Simulation summary

With PBEsol with the coupling to phonons, we obtain for AuTaS2 in P-6m2 a Sommerfeld constant γ of 1.57 mJ/(mol K²). With PBEsol with the coupling to phonons, we obtain for BiPbZr6 in No. 200 a Sommerfeld constant γ of 61.24 mJ/(mol K²). With PBEsol with the coupling to phonons, we obtain for Zr2Pd in I4/mcm a Sommerfeld constant γ of 15.94 mJ/(mol K²). With PBEsol with the coupling to phonons, we obtain for NiAs-type BiPt a Sommerfeld constant γ of 3.17 mJ/(mol K²). Calculations on YbLa2 in No. 71 with PBEsol with the coupling to phonons yield a Sommerfeld constant γ of 26.16 mJ/(mol K²). With PBEsol with the coupling to phonons, we obtain for maslovite (PtBiTe) a Sommerfeld constant γ of 5.09 mJ/(mol K²). Calculations on Rh3SrAs in No. 99 with PBEsol with the coupling to phonons yield a Sommerfeld constant γ of 14.46 mJ/(mol K²). Calculations on Ru2SrSi2 in No. 139 with PBEsol with the coupling to phonons yield a Sommerfeld constant γ of 5.73 mJ/(mol K²). Calculations on ThLa4 in No. 166 with PBEsol with the coupling to phonons yield a Sommerfeld constant γ of 59.19 mJ/(mol K²). With PBEsol with the coupling to phonons, we obtain for GaCu2Sr in No. 166 a Sommerfeld constant γ of 6.20 mJ/(mol K²). Calculations on Zn2Y in No. 74 with PBEsol with the coupling to phonons yield a Sommerfeld constant γ of 6.08 mJ/(mol K²). With PBEsol with the coupling to phonons, we obtain for PdH in P3m1 a Sommerfeld constant γ of 1.68 mJ/(mol K²). With PBEsol with the coupling to phonons, we obtain for Al7Sc in No. 225 a Sommerfeld constant γ of 15.28 mJ/(mol K²). Calculations on Ti2CN in No. 141 with PBEsol with the coupling to phonons yield a Sommerfeld constant γ of 3.93 mJ/(mol K²). Calculations on Nb2LiS4 in No. 164 with PBEsol with the coupling to phonons yield a Sommerfeld constant γ of 10.50 mJ/(mol K²). With PBEsol with the coupling to phonons, we obtain for Au3PtAcRa in No. 156 a Sommerfeld constant γ of 7.37 mJ/(mol K²). Calculations on Rh8MgY2Li in No. 115 with PBEsol with the coupling to phonons yield a Sommerfeld constant γ of 50.93 mJ/(mol K²). Calculations on TlAuRa2 in No. 38 with PBEsol with the coupling to phonons yield a Sommerfeld constant γ of 7.89 mJ/(mol K²). Calculations on AlZrPt2 in No. 194 with PBEsol with the coupling to phonons yield a Sommerfeld constant γ of 8.28 mJ/(mol K²). With PBEsol with the coupling to phonons, we obtain for Y4GeS3 in No. 166 a Sommerfeld constant γ of 7.20 mJ/(mol K²). With PBEsol with the coupling to phonons, we obtain for LiNiAl5 in P4/mmm a Sommerfeld constant γ of 7.20 mJ/(mol K²). With PBEsol with the coupling to phonons, we obtain for AuKGeH in No. 156 a Sommerfeld constant γ of 3.79 mJ/(mol K²). With PBEsol with the coupling to phonons, we obtain for Zr3O in No. 167 a Sommerfeld constant γ of 4.29 mJ/(mol K²). Calculations on Zn2Ba in No. 191 with PBEsol with the coupling to phonons yield a Sommerfeld constant γ of 7.88 mJ/(mol K²).